Calculated properties

When C16H15ClN2O (P-1, triclinic) is calculated with HSE, the computed Eg (direct) is 2.46 eV and the computed energy gap including spin-orbit interaction is 2.45 eV.

When BeO (P42/mnm) is calculated with GW (G₀W₀@r2SCAN), the computed Eg (direct) is 10.78 eV, the Z(VBM) is 0.83 and the quasiparticle weight at the conduction band minimum is 0.87. In experiments on BeO (P63mc), the band gap is 10.6 eV.

When SrOs2O8 (C2/m, monoclinic) is calculated with HSE, the computed Eg (direct) is 1.37 eV.

When Cs3La2CeSe6 (C2/m, monoclinic) is calculated with HSE, the computed Eg (direct) is 3.10 eV.

We ran HSE on Sr(N3)Br (P2_1/m, monoclinic) and found that its computed Eg (direct) is 5.22 eV, its computed energy gap including spin-orbit interaction is 5.07 eV and its computed minimum direct band gap with spin-orbit coupling is 5.08 eV.

When ordered Mg2Sn0.5Si0.5 (P4/mmm, tetragonal) is calculated with HSE, the computed Eg (direct) is 0.40 eV, the computed energy gap including spin-orbit interaction is 0.16 eV and the computed minimum direct band gap with spin-orbit coupling is 0.29 eV.

When Ca3GeTe4 (Pmn2_1, orthorhombic) is calculated with HSE, the computed Eg (direct) is 2.03 eV, the computed energy gap including spin-orbit interaction is 1.87 eV and the computed minimum direct band gap with spin-orbit coupling is 2.00 eV.

When Na2BaU2O7 (I4/mmm, tetragonal) is calculated with r2SCAN+U, the computed Eg (direct) is 2.52 eV and the computed energy gap including spin-orbit interaction is 2.05 eV.

We ran HSE on MgGe(PO4)2 (C2/m, monoclinic) and found that its computed Eg (direct) is 5.65 eV and its computed energy gap including spin-orbit interaction is 5.52 eV.

We ran HSE on K3PaBr6 (P2_1/c, monoclinic) and found that its computed Eg (direct) is 1.72 eV.

We ran HSE on C7H14INaO6 (C222_1, orthorhombic) and found that its computed Eg (direct) is 6.23 eV, its computed energy gap including spin-orbit interaction is 6.02 eV and its computed minimum direct band gap with spin-orbit coupling is 6.04 eV.

When SrAg2MnCl6 (R-3, rhombohedral) is calculated with HSE, the computed Eg (direct) is 4.56 eV.

When CsAg2SbSe4 (I222) is calculated with r2SCAN+rVV10, the computed Eg (direct) is 0.71 eV and the computed energy gap including spin-orbit interaction is 0.71 eV.

We ran r2SCAN+rVV10 on In2USnSe4 (P2/m) and found that its computed Eg (direct) is 0.33 eV and its computed energy gap including spin-orbit interaction is 0.10 eV.

When Rb2ZrF6 (Cmcm) is calculated with HSE, the computed Eg (direct) is 8.16 eV and the computed energy gap including spin-orbit interaction is 8.15 eV.

We ran r²SCAN on HgZrF5 (P2_1/c, monoclinic) and found that its computed Eg (direct) is 3.79 eV and its computed energy gap including spin-orbit interaction is 3.67 eV.

When LiAc2TaS6 (R-3, rhombohedral) is calculated with HSE, the computed Eg (direct) is 1.79 eV, the computed energy gap including spin-orbit interaction is 1.70 eV and the computed minimum direct band gap with spin-orbit coupling is 1.75 eV.

When LuWO4Cl (P-1) is calculated with HSE, the computed Eg (direct) is 5.06 eV, the computed energy gap including spin-orbit interaction is 4.77 eV and the computed minimum direct band gap with spin-orbit coupling is 5.02 eV.

When AgCd2IO6 (R3) is calculated with r²SCAN, the computed Eg (direct) is 0.44 eV and the computed energy gap including spin-orbit interaction is 0.30 eV.

When Li3Sc2TiS6 (C2/m, monoclinic) is calculated with HSE, the computed Eg (direct) is 1.71 eV.

When C2HK5N4 (P4/ncc, tetragonal) is calculated with HSE, the computed Eg (direct) is 5.27 eV and the computed energy gap including spin-orbit interaction is 5.27 eV.

When Mn2GeO4 (Imma, orthorhombic) is calculated with HSE, the computed Eg (direct) is 1.96 eV.

We ran HSE on TlYGeCl6 (P312, trigonal) and found that its computed Eg (direct) is 4.77 eV, its computed energy gap including spin-orbit interaction is 4.32 eV and its computed minimum direct band gap with spin-orbit coupling is 4.61 eV.

We ran HSE on Cs2MoSCl5 (I4mm) and found that its computed Eg (direct) is 2.18 eV.

When Y2MgSe4 (Pnma) is calculated with r2SCAN+rVV10, the computed Eg (direct) is 2.43 eV.

We ran HSE on Cs3Sn2Br4Cl3 (Immm) and found that its computed Eg (direct) is 1.42 eV, its computed energy gap including spin-orbit interaction is 1.27 eV and its computed minimum direct band gap with spin-orbit coupling is 1.27 eV.

We ran r²SCAN on Na2Cr2SnS6 (C2/m, monoclinic) and found that its computed Eg (direct) is 2.10 eV and its computed energy gap including spin-orbit interaction is 2.00 eV.

We ran HSE on AgN2HO6 (C2/c, monoclinic) and found that its computed Eg (direct) is 4.62 eV and its computed energy gap including spin-orbit interaction is 4.49 eV.

When NaUO2Br2 (Amm2, orthorhombic) is calculated with HSE, the computed Eg (direct) is 3.68 eV.

When Fr2NaGdF6 (Fm-3m, cubic) is calculated with r²SCAN, the computed Eg (direct) is 6.74 eV and the computed energy gap including spin-orbit interaction is 6.00 eV.

We ran HSE on Li3PdSc3O8 (R-3m, rhombohedral) and found that its computed Eg (direct) is 3.55 eV and its computed energy gap including spin-orbit interaction is 3.48 eV.

We ran HSE on Na4CP2O7·2H2O (P-4) and found that its computed Eg (direct) is 3.81 eV and its computed energy gap including spin-orbit interaction is 3.79 eV.